Simulation summary

strontium carbonate(010) slab (P2<sub>1</sub>/m, monoclinic), 7.6 Å slab by DFT (LDA) (remark: doubtful: it includes the strain energy of another functional's geometry) -> surface energy 0.94 J/m²
Mg2SeTe (R-3m) by SCAN -> hole mass (harmonic mean over directions) 0.339 m_e
Ca3Ga4Al2 (C2/m) by DFT-PBEsol -> lowest optical phonon at the zone centre (negative if imaginary) 61.16 cm⁻¹
Zr<sub>6</sub>AuGa (Pm-3, cubic), neutral helium in an interstitial position (He<sub>i</sub>), 32 atoms per supercell by DFT-r2SCAN -> density of states within about 0.4 eV of the Fermi level 0.802 states/eV per atom
K4CuAgSb2 (C2/m) by mBJ -> hole mass (harmonic mean over directions) 2.065 m_e
CrRu<sub>5</sub> (Cm, monoclinic), neutral ruthenium monovacancy (V<sub>Ru</sub>) (site 2 of 5), supercell of 36 atoms, under chromium-rich conditions by MACE-MPA-0 (machine-learned potential) -> defect formation energy 2.52 eV
PdBiTe (P213) by DFT (LDA) -> computed band gap 0.00 eV [lab value: band gap 0 eV (cobaltite type, a metal, no gap)]
Ca<sub>3</sub>MgTi<sub>4</sub>O<sub>12</sub> (Pm, monoclinic) by DFT-r2SCAN -> hole mass (harmonic mean over directions) 1.686 m_e